First-principles data

compound, symmetry, case, method, remark, result
RhAl, "Pm-3m, No. 221", "Ge replacing Al (GeAl), element-rich limits at μ_i = μ_i(pure element) or where a vacancy formation energy reaches zero, other compounds neglected", optB86b-vdW on r2SCAN geometries, not checked against measurements, "defect formation energy of dissolved Ge, Rh-rich chemical potentials, bulk Ge reference -0.24 eV; defect formation energy of dissolved Ge, Al-rich chemical potentials, bulk Ge reference 1.50 eV"
AlN, -, "C–O complex (CN–ON), charge -1, spin 1/2, about Cs symmetry, nucleus: Al with 4 N at 1.87 to 1.90 Å, 3.13 Å from the atom with the most spin, mean of 2 alike", PBEsol on HSE06 geometries, this charge is never the stable one, e²qQ/h of ²⁷Al 1.77 MHz; atomic spin population (Voronoi partitioning) 0.011 electrons
Ga2O3 with an amorphous structure, -, "O atom (bonded to 3 Ga; 3.62 Å from the defect) at interstitial H (charge +1; as a hydroxyl; nearest metals Ga at 2.4 Å, Ga at 2.4 Å, Ga at 2.5 Å, Ga at 2.5 Å and Ga at 2.6 Å)", r2SCAN, such values missed their lab check; a learned potential made the glass, ¹⁷O quadrupole coupling C_Q (eQV_zz/h) 5.53 MHz; EFG asymmetry parameter η 0.56
TiN, "Fm-3m, No. 225", "Bi diffusion by exchange with a vacancy, on the N sublattice, in a pair with one N vacancy", PBEsol on r2SCAN geometries, not checked against measurements; activation energies built on it missed their lab check, "3D migration barrier 2.95 eV; highest transition-state energy among the impurity hops, referenced to the ground-state impurity–vacancy complex 1.97 eV"
reaction Ru(acac)2(CO)2(g) + Al(CH3CH(CH2)CH3)3(g) → RuAl(s) + 9/2 CH3C(CH2)CH3(g) + 6 CO(g) + 5/2 H2(g), -, acac: acetylacetonate, r2SCAN+rVV10//rev-vdW-DF2, "this method missed its lab check, putting depositions too far uphill", "ZPE-uncorrected reaction energy (electronic energies only) 8.71 eV; reaction free energy ΔG(T = 200 °C, p_i = 1 bar for each gas) -0.39 eV; reaction free energy ΔG(T = 300 °C, p_i = 1 bar for each gas) -2.04 eV; reaction free energy ΔG(T = 400 °C, p_i = 1 bar for each gas) -3.69 eV"
clean Ir(111), -, "ordered monolayer of the phosphonic acid C11H25O4P (R-PO(OH)2 → RPO3H* + ½ H2, R = 11-hydroxyundecyl)", rev-vdW-DF2, this kind of calculation missed its lab check, "grafting density giving the lowest per-molecule energy (of 3.93, 4.49 and 5.24) 3.93 molecules/nm²"
Pd2Si, "P-62m, No. 189", "Cl bound to the Pd vacancy, lowest of the inequivalent Pd sites, Cl with 6 Pd and 5 Si neighbours, host Si atoms displaced from their lattice sites", PBEsol on rescaled r2SCAN geometries, not checked against measurements, "ZPE-uncorrected E_bind(Cl_i–vacancy) with attraction taken as positive 1.50 eV; E_b(Cl–vacancy) for interstitial Cl (positive = bound, incl. r²SCAN ZPE) 1.50 eV"
NH2/NH-terminated β-Si3N4(0001) with 6.0 NH2 nm⁻² and 6.0 NH nm⁻², -, "C atom (in a molecule with no bond to the surface; bonded to H and 2 C; one of 5 alike) of intact adsorbed SiPh(OMe)3, surface coverage 0.67 nm⁻²", r2SCAN ΔSCF on r2SCAN+rVV10 geometries, not checked against measurements, "initial-state part of the C 1s shift (relative to C bonded to H and 2 C in gaseous SiPh(OMe)3, a mean over 5 such atoms) 0.02 eV"
initially clean bixbyite Y2O3(111) after adsorption of 1.5 HBr/nm², -, "reaction HBr(g) → HBr(surface, split or whole), in-plane supercell area: 1.94 nm2", rev-vdW-DF2//r2SCAN+rVV10, not checked against measurements, mean energy of reaction for building up this coverage from zero -3.18 eV; average reaction energy from 0.5 per nm² to this coverage -3.12 eV
GaP, -, "B at an interstitial site (B(i)), net charge +1 per defect, number density 1 x 10^20/cm^3, scattering by free charge carriers excluded", HSE06 (partly with r2SCAN force constants) + T-matrix and Boltzmann transport, "the same calculation in r2SCAN missed its lab check on dopants that give free carriers; the defect's scattering is probably a little low; from a small supercell, whose images affect the defect strongly", LTC at 300 K with the defect modelled as massless and altering only the interatomic force constants 30.3 W m-1 K-1
alpha-Bi2Se3, -, "Mg at an interstitial site (Mg(i)), using elemental reference phases for the atomic chemical potentials", rev-vdW-DF2 with HSE06 band edges, a lower state may be missing; not checked against measurements, formation energy with the Fermi level at midgap -1.90 eV; thermodynamically stable charge state at E_F = E_VBM + E_g/2 2 e
α-cristobalite SiO2(101) surface with 4.9 single silanol groups per nm², -, "band of the O-H stretch of weakly hydrogen-bonded OH bonded to Si (the higher in wavenumber of 2 such; 2 modes per cell) at the reacting site before the step O-SiMe3* + ZrCl4 → O-ZrCl3* + SiMe3Cl (earlier: SiMe3(NMe2) binds at O-H and loses NMe2 as HNMe2), slab model with a cell area of 1.6 nm²", r2SCAN+rVV10, such values missed their lab check in r2SCAN+rVV10, harmonic vibrational frequency of the band's lowest mode 3742 cm-1; upper end of the band's harmonic frequency range 3760 cm-1
sixfold-coordinated site on the α-AlF3 (01-12) surface, -, "ligand transfer F* + TiCl4 → Cl* + TiFCl3, which hands Cl to a top Al atom (originally bonded to 6 F; already with 2 Cl in place of as many F), in-plane supercell area: 1.92 nm2", r2SCAN+rVV10, not checked against measurements; the ligand ends on another atom, "E_rxn, isolated reactants to isolated products 0.15 eV"
cubic BN, -, "O–H complex (O(N)–H(i)), q = +1, S = 1/2, approximately C_3v symmetry", r2SCAN on HSE06 geometries, this charge is never the stable one, total boron spin population 0.35 electrons; total hydrogen spin population 0.28 electrons; total nitrogen spin population 0.14 electrons; total oxygen spin population 0.23 electrons
2H-MoSe2, -, "Cr at an interstitial site (Cr(i)), using elemental reference phases for the atomic chemical potentials", HSE06, a lower state may be missing; a hybrid suits this metal reservoir poorly; not checked against measurements, formation energy with the Fermi level at midgap 1.31 eV; thermodynamically stable charge state at E_F = E_VBM + E_g/2 1 e; energy of formation for net charge +2 with the electron chemical potential at the VBM 0.37 eV; energy of formation for net charge +1 with the electron chemical potential at the VBM 0.60 eV; energy of formation for net charge 0 with the electron chemical potential at the VBM 1.76 eV
ZnO, -, "Na–Na complex (NaZn–NaZn), charge -1, spin 1/2, about Cs symmetry, nucleus: Zn with 4 O at 1.93 to 2.00 Å, 4.59 Å from the atom with the most spin, mean of 2 alike", HSE06, the isotropic part lacks core polarization, ⁶⁷Zn Fermi contact parameter a -1.25 MHz; ⁶⁷Zn dipolar hyperfine coupling T (A∥ = a_iso + 2T) 0.17 MHz
monoclinic P21/c Hf0.75Zr0.25O2 with 12.5% cation-site Gd doping and 3.12% of O sites vacant for charge compensation, -, "fully relaxed, single Hf21Zr7Gd4O62 SQS", r2SCAN+rVV10, -, "average low-frequency dielectric constant at constant strain 17.8; ε_min^S (static, smallest principal value) 15.3; median principal value of the static relative permittivity tensor, constant strain 18.4; highest principal static relative permittivity at constant strain 19.8"
a free-standing (110) film of 6 cation layers cut from rutile (P42/mnm) TiO2, -, "2×1 cell, bare, doped with 1 Hf for Ti per 38 Å² cell, dopants in the outermost cation layer", one-shot HSE06 on r2SCAN+rVV10 orbitals and geometries, not checked against measurements, solution energy (taking up monoclinic HfO2 and giving off rutile TiO2) 0.603 eV per Hf
amorphous In2O3, -, "O atom (bonded to 4 In; 2.70 Å from the defect) at interstitial H (charge +1; as a hydroxyl; nearest metals In at 2.6 Å, In at 2.6 Å, In at 2.6 Å, In at 2.7 Å and In at 2.8 Å)", r2SCAN, such values missed their lab check; a learned potential made the glass, ¹⁷O quadrupole coupling C_Q (eQV_zz/h) -3.57 MHz; EFG asymmetry parameter η 0.75
hydroxylated α-Al2O3(0001) with a bridging OH density of 15.3 nm⁻², -, "band of the bend of OH bonded to two Al (mixed with the Mo-F stretch of F bonded to Mo; the 4th highest in wavenumber of 4 such; one mode per cell) at the reacting site after the step O-H* + MoF6 → O-MoF5* + HF, slab model with a cell area of 1.4 nm²", r2SCAN+rVV10, "the product may have lower forms; less sure, as it couples to atoms that were held", portion of the band attributable to the stated motion 55 %
amorphous In-Ga-Zn oxide (In:Ga:Zn = 2:3:1), -, "O atom (bonded to 2 In, 1 Ga and 1 Zn at 2.02 to 2.21 Å), defect-free, quenched sample 3", LAK on r2SCAN geometries, such values missed their lab check; a learned potential made the glass, ¹⁷O quadrupole coupling C_Q (eQV_zz/h) -1.99 MHz
the aqueous oxidation of the Ge-Ge bond of Ge(GeH3)3-GeH3 (a cluster model of germanium) by peracetic acid with HF, -, "3 further explicit waters, etchant at 1 mol/L, its parts already together, one-step oxidation", r2SCAN-D4/SMD//B3LYP-D4, "this method missed its lab check; B3LYP-D4 and ωB97M-V disagree, so the saddle may be misplaced; ωB97M-V's barriers for Ge and SiGe are far above those from measured etch rates", "Gibbs energy of activation at 25 °C taken as the largest increase from the reactants or any preceding minimum 98.8 kJ/mol; log₁₀(k_TST/s⁻¹) per bond (25 °C, [preassociated etchant] = 1 M) -4.5"
gaseous TaF2(OH), -, name: difluoro(hydroxo)tantalum, G0W0@ωB97X-D3(BJ)//ωB97X-D3(BJ), not checked against measurements, "E_B of occupied level 1 (numbered from the HOMO, degenerate levels grouped) 7.2 eV; E_B of occupied level 2 (numbered from the HOMO, degenerate levels grouped) 13.7 eV; E_B of occupied level 3 (numbered from the HOMO, degenerate levels grouped) 15.5 eV; E_B of occupied level 4 (numbered from the HOMO, degenerate levels grouped) 15.8 eV; E_B of occupied level 5 (numbered from the HOMO, degenerate levels grouped) 16.7 eV; E_B of occupied level 6 (numbered from the HOMO, degenerate levels grouped) 19.0 eV"
F-terminated m-HfO2(-111) (18.3 F nm⁻²), -, "reaction HfBr3* + F* → Hf vacancy + HfFBr3(g) at a top Hf atom (originally bonded to 6 F; already out on the surface, 6.3 Å from its lattice site), on a reconstructed surface, cell area 1.31 nm²", RPBE//r2SCAN+rVV10, "not checked against measurements; the surface has many rebuilt forms, and lower ones may exist; the surface is metastable, as it has a lower form", E_des(etch product) 0.85 eV
InP, -, "Ga replacing P (GaP), charge +3, spin 1/2, about Cs symmetry, nucleus: P with 4 In at 2.56 to 2.59 Å, 3.21 Å from the atom with the most spin, mean of 2 alike", DD-PBE0 on HSE06 geometries, this charge is never the stable one, atomic spin population (Voronoi partitioning) 0.083 electrons
Ga on Hf's site near the interface of amorphous HfO2 on amorphous InGa3Zn2O8, -, "1.9 Å into the amorphous HfO2 from interface 1, at a site bonded to 6 O", HSE06, one site in one model, "total spin magnetization in charge state -1 0.00 μ_B; nearest-neighbor distance of the Ga atom, to O, charge state -1 1.902 Å; intrinsic atomic orbital (IAO) partial charge of Ga in charge state -1 1.02 e"
planar-constrained hexagonal h-AlN with 8.33% of the cations replaced by Y, -, "film constrained in plane to the (0001) net of the wurtzite phase, equibiaxial strain -2%, alloy modeled by one Al44Y4N48 SQS", r2SCAN+rVV10, -, mean net Bader charge of Al 2.52 e; mean net Bader charge of Y 1.93 e; mean net Bader charge of N -2.47 e
Cl/Si0.5Ge0.5(100)-(2×1) at a coverage of one Cl on each dimer atom, -, "etch step (*Ge)2(*GeCl)SiCl + Cl2(g) → (*Ge)2SiCl2 + *GeCl2 (Cl2 breaking the Si-Ge dimer bond), reacting Si: initial d(Si-Cl) = 2.04 Å, d(Si-Ge) = 2.38, 2.39, 2.46 Å, 2.46 Å bond broken, 1.22 nm² supercell", r2SCAN+rVV10, one random arrangement of the alloy, zero-point vibrational energy (ZPVE) correction to the pre-reaction adsorption energy 0.02 eV; ΔZPE_rxn (separated reactants → product) 0.04 eV
unsupported ultrathin film of rutile-phase TiO2 (P42/mnm) consisting of 6 cation planes parallel to (100), -, "cell: 2×2, cell area: 54 Å², HF uptake: 5 per face per cell", PBEsol on r2SCAN+rVV10 geometries, not checked against measurements; these methods wrongly put other TiO2 phases below rutile, ΔE vs. bulk rutile (P42/mnm) + free HF at 0 K -264.2 meV per cation
C, "Fd-3m, No. 227", "substitutional Mo (MoC), charge 0, spin 1, about Td symmetry, nucleus: Mo with 12 C at 1.86 to 2.59 Å, part of the defect and with the most spin", r2SCAN on HSE06 geometries, "transition-metal guests' couplings missed their lab check; the orbital term is left out, and may be large", isotropic hyperfine coupling constant a_iso of ⁹⁵Mo 42.0 MHz; anisotropic ⁹⁵Mo hyperfine constant b (A∥ = a + 2b) 0.00 MHz
Zr adatom on Ag(100), -, -, PBEsol, the same calculation in r2SCAN+rVV10 missed its lab check on metal adatoms, "E_ad, free-atom reference (negative for exothermic adsorption) -4.115 eV"
Co, "Fm-3m, No. 225", "atomic carbon adsorbed on the (111) surface, unreconstructed stepped (332) surface, 11.3 Å wide terraces, close-packed B steps with triangular microfacets, C adsorbed in hcp hollows at the terrace center every 7.3 Å parallel to the step, each bound to 3 terrace Co", PBEsol, converged only to about 0.04 eV, work function change relative to the clean surface 0.09 eV